DFT results

formula  symmetry  system  theory  remark  result
vanadium trialuminide (VAl3)  I4/mmm  mode I cleavage on (101), D0₂₂ structure, separated between atomic planes 0.85 Å apart, Al outermost on both halves  DFT-r2SCAN  r2SCAN probably overstates the clean faces' magnetism  largest site magnetic moment with the two halves pulled rigidly apart by 3.6 Å 1.82 μB; largest magnetic moment on any atom after complete rigid separation 1.82 μB
beryllium selenide (BeSe)  F-43m  mode I cleavage on (111), split across an interplanar gap of 2.24 Å, exposing beryllium on one face and selenium on the opposite face  DFT-r2SCAN  may depend on the slab's thickness  largest magnetic moment on any atom after complete rigid separation 0.12 μB
ZrSi2  Cmcm  free-standing 0.84 nm diameter [001] nanowire, 12 atoms per repeat, as Zr4Si8  DFT-r2SCAN  magnetic here, unlike the bulk, perhaps spuriously; another spin state competes  largest atomic moment, m_max 0.40 μB; lowest site magnetic moment (largest moment taken as positive) -0.08 μB; summed site magnetic moments Σm_i per 12-atom cell 0.52 μB
AlN  P63mc  cleavage through a sheet of Ca on Al sites in the (10-10) plane, wurtzite structure, 1.62 Ca per nm² or 1 per 4 primitive cells of the plane, neutral cell, cut between atomic planes 1.79 Å apart, with Al and N outermost on both sides  DFT-r2SCAN  -  largest site magnetic moment with the two halves pulled rigidly apart by 0.25 Å 0.14 μB; largest site magnetic moment with the two halves pulled rigidly apart by 0.45 Å 0.21 μB; largest site magnetic moment with the two halves pulled rigidly apart by 0.65 Å 0.28 μB; largest site magnetic moment with the two halves pulled rigidly apart by 0.9 Å 0.35 μB; largest site magnetic moment with the two halves pulled rigidly apart by 1.4 Å 0.45 μB; largest site magnetic moment with the two halves pulled rigidly apart by 2.2 Å 0.49 μB
tantalum nitride (TaN)  P-6m2  decohesion at a (10-10) layer of interstitial carbon atoms, WC-type lattice, C density 2.95 nm⁻² or 1 in 4 primitive plane cells, charge-neutral cell, cut between atomic layers 1.70 Å apart, exposing N on one side and Ta on the other  DFT-r2SCAN  r2SCAN probably overstates the clean faces' magnetism  largest site magnetic moment with the two halves pulled rigidly apart by 0.9 Å 0.21 μB; largest site magnetic moment with the two halves pulled rigidly apart by 1.4 Å 0.47 μB; largest site magnetic moment with the two halves pulled rigidly apart by 2.2 Å 0.49 μB; largest magnetic moment on any atom after complete rigid separation 0.46 μB
MoSi2  I4/mmm  free-standing 2.04 nm diameter [100] nanowire, 78 atoms per repeat, as Mo26Si52  RPBE on rescaled r²SCAN geometries  functionals differ widely on its moments; its moments gain little, and may vanish with more k-points  largest atomic moment, m_max 0.26 μB; lowest site magnetic moment (largest moment taken as positive) -0.05 μB; summed site magnetic moments Σm_i per 78-atom cell 0.68 μB
ditantalum nitride (Ta2N)  P-3m1  freestanding 0.71 nm thick membrane with (10-10) surface orientation, made, 8 atomic planes thick, tantalum outermost on each side, initially 0.89 Å from the tantalum plane beneath  RPBE on rescaled r²SCAN geometries  functionals differ widely on its moments  largest atomic moment, m_max 0.00 μB
chromium disilicide (CrSi2)  P6_222  mode I cleavage on (0001), C40-type, cleavage between two mixed Cr–Si planes spaced 2.10 Å apart  DFT-r2SCAN  -  largest site magnetic moment with the two halves pulled rigidly apart by 0.8 Å 0.72 μB; largest site magnetic moment with the two halves pulled rigidly apart by 1.05 Å 1.33 μB; largest site magnetic moment with the two halves pulled rigidly apart by 1.4 Å 1.89 μB; largest site magnetic moment with the two halves pulled rigidly apart by 1.9 Å 1.97 μB; largest site magnetic moment with the two halves pulled rigidly apart by 2.6 Å 2.01 μB; largest site magnetic moment with the two halves pulled rigidly apart by 3.6 Å 2.02 μB